Computed values

formula & system & functional & remark & (-1/-2) double acceptor level above the valence band [eV] & (-1/-2) double acceptor level below the conduction band [eV] \\
\hline
hexagonal La2O3 & vanadium incorporated on the La sublattice & hybrid DFT (HSE06) & less sure for a partly filled d or f shell; r2SCAN misplaces the host's 4f levels; the host's gap may be too narrow; this method missed its lab check & 4.75 & 0.52 \\
CuAu-type In0.5Ga0.5As & In vacancy defect, spin magnetic moments of 2 and 1 μB in charge states -1 and -2, respectively & DFT (r2SCAN) & one charge would lose its carrier to a band; this method missed its lab check & 0.36 & -0.06 \\